We ran r2SCAN meta-GGA on KSrPtO3 [C2/m] and found that its EFG V_zz (K) is -1.23 ×10²¹ V/m², its K quadrupolar asymmetry parameter η_Q is 0.56, its magnitude of the K quadrupole coupling constant is 1.79 MHz, its highest nuclear quadrupole resonance frequency of potassium is 0.943 MHz, its EFG V_zz (Sr) is -2.91 ×10²¹ V/m² and its Sr quadrupolar asymmetry parameter η_Q is 0.95. We ran r2SCAN meta-GGA on RhGe2 [C2/m] and found that its EFG V_zz (Rh) is 3.48 ×10²¹ V/m² and its Rh quadrupolar asymmetry parameter η_Q is 0.87. We ran r2SCAN meta-GGA on Ta₄ZnAlC₂ [P6̄m2, No. 187] and found that its EFG V_zz (Zn) is -7.86 ×10²¹ V/m², its Zn quadrupolar asymmetry parameter η_Q is 0.00, its magnitude of the Zn quadrupole coupling constant is 23.2 MHz, its highest nuclear quadrupole resonance frequency of zinc is 6.96 MHz, its EFG V_zz (Al) is -4.05 ×10²¹ V/m² and its Al quadrupolar asymmetry parameter η_Q is 0.00. When Y₅Zn₂Te₂ [Cmce, No. 64] is calculated with r²SCAN+rVV10, the EFG V_zz (Zn) is 2.56 ×10²¹ V/m², the Zn quadrupolar asymmetry parameter η_Q is 0.46, the magnitude of the Zn quadrupole coupling constant is 7.55 MHz, the highest nuclear quadrupole resonance frequency of zinc is 2.18 MHz, the EFG V_zz (Te) is -3.52 ×10²¹ V/m² and the Te quadrupolar asymmetry parameter η_Q is 0.61.